Simulation summary

SnGeSi2O8 (C2) by MACE-MPA-0+D3(BJ) (machine-learned potential) → average volume per atom 15.2 Å³/atom
FeI2, sheet, +1% biaxial strain in its plane by MACE-MPA-0 (machine-learned potential) (remark: not the ground state) → strain energy E<sub>s</sub> 1.143 meV per atom, average in-plane stress (tensile positive) 0.378 N/m